{"compound": "CdZnW2O8", "space_group": "P2", "system": "+3% biaxial strain in the (100) plane", "method": "GGA-PBEsol", "a-axis length [Å]": 4.694, "lattice parameter b [Å]": 6.018, "c-axis length [Å]": 5.155, "density [g cm⁻³]": 7.683, "average nearest-neighbour interatomic distance [Å]": 1.903, "shortest O nearest-neighbour distance [Å]": 1.798}
{"compound": "2H-CuGaO2", "space_group": "P63/mmc", "system": "+0.8% biaxial strain in the (0001) plane", "method": "GW (G0W0@PBEsol)", "calculated energy gap [eV]": 1.85, "experiment": "unstrained CuGaO2 (phase not stated): optical gap = 3.6 eV (direct absorption edge, at F and L points)"}
{"compound": "ordered Si₀.₅Sn₀.₅", "space_group": "Cm, no. 8", "method": "GGA-PBEsol", "a-axis length [Å]": 22.00, "lattice parameter b [Å]": 4.196, "c-axis length [Å]": 7.370, "density [g cm⁻³]": 4.558, "average nearest-neighbour interatomic distance [Å]": 2.505, "conventional unit-cell parameter β [deg]": 109.4}
{"compound": "Sn₂CoFe", "space_group": "P2₁, no. 4", "method": "SevenNet-l3i5 (machine-learned potential)", "V/N [Å3/atom]": 16.2}
{"compound": "Sn₂NiPtTi₂", "space_group": "R3m, no. 160", "system": "using the Zr₂PtNiSn₂ cell parameters", "method": "GGA-PBE", "average nearest-neighbour interatomic distance [Å]": 2.681, "average first-shell bond length around the Ti site [Å]": 2.880}
{"compound": "AgLuS2", "space_group": "R-3m", "method": "vdW-DF", "arithmetic mean of the Voigt and Reuss shear moduli [GPa]": 13.63, "polycrystalline Young's modulus (Hill) [GPa]": 38.05, "single-crystal elastic constant C11 [GPa]": 117.0, "single-crystal elastic constant C12 [GPa]": 42.75, "single-crystal elastic constant C13 [GPa]": 42.68}
{"compound": "Cd₃Cu₃P₄", "space_group": "P4̄3m, no. 215", "method": "TPSS", "electronic density of states near the Fermi level (within about 0.2 eV) [states/eV per atom]": 0.499}
{"compound": "SiNbO₄", "space_group": "R3̄m, no. 166", "method": "GGA-PBE", "formation enthalpy [eV atom⁻¹]": -1.96}